At the TM level, MgRbSb(100) surface in P4/nmm (t_film = 7.3 Å) shows a CBM depth below vacuum of 2.76 eV. According to HSE03, SnGe₂SeTe₂(010) surface in Cm (t_film = 6.3 Å) has a CBM depth below vacuum of 4.23 eV. At the HISS level, GaMnMg₂N₄(110) surface in Pmn2₁ (t_film = 8.5 Å) shows a CBM depth below vacuum of 2.85 eV. According to r²SCAN, a neutral sulfur-on-bismuth antisite (S_Bi) (3-fold site) in a sheet of Bi₂Sb₂S₃Se₃ (30-atom simulation cell) (remark: doubtful) has a CBM depth below vacuum of 5.26 eV. According to MS-B86bl, ZnLiNaTe₂(112̄0) surface in P3m1 (t_film = 13.3 Å) has a CBM depth below vacuum of 2.97 eV. At the rev-vdW-DF2 level, an atomically thin sheet of SnGeS₃ in P2₁/c (1-layer) shows a CBM depth below vacuum of 3.98 eV. At the HSE06 level, an atomically thin sheet of TiHfSe₄ shows a CBM depth below vacuum of 5.13 eV. At the PBEsol+SOC level, TlNdS₂(112̄0) surface in R3̄m (t_film = 4.1 Å) shows a CBM depth below vacuum of 4.25 eV. According to HSE06, a neutral vacant tellurium site (Va_Te) in a sheet of InSiTe₃ (30-atom simulation cell) (remark: doubtful) has a CBM depth below vacuum of 4.15 eV. At the r²SCAN+rVV10 level, Sn₂Pb₃SeTe₄(110) surface in I4/mmm (t_film = 9.5 Å) shows a CBM depth below vacuum of 3.78 eV. According to LDA, SnZnAsSb(010) surface in Cc (t_film = 8.6 Å) has a CBM depth below vacuum of 4.48 eV. At the r²SCAN+D3(BJ) level, an atomically thin sheet of TeSe₂ in C2 (number of layers: 3) shows a CBM depth below vacuum of 3.95 eV. At the r²SCAN+rVV10 level, Sn₂Pb₃Se₅(010) surface in Immm (t_film = 9.1 Å) shows a CBM depth below vacuum of 3.64 eV. According to PBEsol, Nb₂Mg₂O₇(010) surface in C2/m (t_film = 8.7 Å) has a CBM depth below vacuum of 3.37 eV. At the LDA level, a substitutional tellurium impurity at the selenium site (Te_Se) in a sheet of AgScP₂Se₆ (site fraction 1/18) shows a CBM depth below vacuum of 4.26 eV. According to HSE06, HfCa₂O₄(100) surface in Pbam (t_film = 14.2 Å) has a CBM depth below vacuum of 2.99 eV. At the HISS level, an atomically thin sheet of rhodium bromide in C2/m (number of layers: 3) shows a CBM depth below vacuum of 4.26 eV. At the r²SCAN level, Zn₂CaRb₂S₄(010) surface in C2/m (t_film = 4.0 Å) shows a CBM depth below vacuum of 1.51 eV. At the r²SCAN+D3(BJ) level, CdK₂Cl₄(100) surface in C2/m (t_film = 11.5 Å) shows a CBM depth below vacuum of 2.02 eV. At the PBEsol level, CoLaN₃(100) surface in P1̄ (t_film = 16.2 Å) shows a CBM depth below vacuum of 2.55 eV. According to HISS, the (110) surface of HgZnSSe in P2221 (12.2 Å film) has a CBM depth below vacuum of 4.20 eV. At the N12 level, the (100) surface of Cd3Zn2S3Te2 in I-4m2 (8.4 Å film) shows a CBM depth below vacuum of 3.81 eV. At the r²SCAN+rVV10 level, a sheet of NiC4N2H8O4 in C2/m (2 layers) shows a CBM depth below vacuum of 3.10 eV. At the LDA level, MnK₂H₆(110) surface in Fm3̄m (t_film = 11.4 Å) shows a CBM depth below vacuum of 4.12 eV.